crystal  method  remark  differential formation energy per atom of monolayer 1, unstrained bulk metal reference (wetting if negative) [eV]  energy per unit area to cover the bare substrate with one monolayer taken from the bulk metal [J m⁻²]
Mg grown pseudomorphically on the clean (100) surface of cubic TaN  rev-vdW-DF2  the same calculation in r2SCAN+rVV10 missed its lab check on wetting; depends on the slab's thickness, as the crystal is unstable; includes a change of the substrate itself; a soft, vacancy-free slab, unlike the real crystal  -0.33  -0.55